With PET-MAD-S 1.6+D3(BJ) (machine-learned potential), we obtain for Cs2TaSCl5 in I4mm, tetragonal a shear modulus (Hill average) of 6.97 GPa, a Young's modulus (Hill average) of 18.03 GPa, an elastic constant C11 of 28.98 GPa, an elastic constant C12 of 4.57 GPa, an elastic constant C13 of 11.58 GPa and an elastic constant C33 of 18.46 GPa.

Calculations on ordered Mg0.5Zn0.5Rh in Fm-3m, cubic with PBEsol yield a volume of 13.8 Å³ per atom.

Calculations on In7N3As3Sb in Imm2, orthorhombic (uniaxial strain ∥ [001]: -0.8%) with r2SCAN yield a volume of 22.9 Å³ per atom.

With MACE-MPA-0 (machine-learned potential), we obtain for Ba3Sc2Cu2O5S2 in I4/mmm (-1.5% uniaxial strain along [001]) an energy relative to the unstrained cell of 0.827 meV/atom and a uniaxial stress, positive in tension of -1.041 GPa.

Calculations on SrMoF6 in P312, trigonal with PET-OMat-S (machine-learned potential) (remark: without LO-TO splitting) yield a top optical phonon of 585 cm⁻¹.

With WC, we obtain for GeSi3 in P3m1 (+2.4% biaxial strain in the (0001) plane, other dimensions held) a calculated band gap of 0.29 eV.

Calculations on MgGa2Ge in P4/mmm, tetragonal with PBEsol yield a calculated band gap of 0.00 eV.

Calculations on Pb3Sn3Se2S4 in P1, triclinic with rVV10 yield an energy of formation of -0.55 eV per atom.

Calculations on BiAsSeTe2 in R-3m, rhombohedral with HSE06 yield a calculated smallest direct gap of 0.587 eV and a hole mass (harmonic mean over directions) of 0.230 m_e.

Calculations on Pd6GeSi2 in P-62m with PBEsol yield an elastic constant C33 of 195.7 GPa, an elastic constant C44 of 102.2 GPa, a Poisson's ratio (Hill average) of 0.387, a longitudinal speed of sound in a polycrystal of 5.079 km/s, a transverse speed of sound in a polycrystal of 2.184 km/s and an elastic Debye temperature of 303.5 K.

With PBEsol, we obtain for Ti2TaNbRu4 in P4/mmm a lowest optical phonon at the zone centre (negative if imaginary) of 112.6 cm⁻¹, a resistivity from phonons at 300 K (in the basal plane) of 50.40 μΩ cm, a resistivity from phonons at 300 K (along c) of 49.64 μΩ cm, an electron-phonon coupling constant λ of 1.086 and an electrons' mean free path at 300 K of 3.038 nm.

With MACE-MPA-0 (machine-learned potential), we obtain for HfTi2SiO8 in Imm2 (remark: without LO-TO splitting) a top optical phonon of 816 cm⁻¹.